{"formula": "In4NP2As", "sg": "Pm", "case": "-3% biaxial strain in the (100) plane", "xc": "r2SCAN", "largest As–ligand distance in the first coordination shell [Å]": 2.623, "ε_zz (z normal to the (100) plane) [%]": 1.771}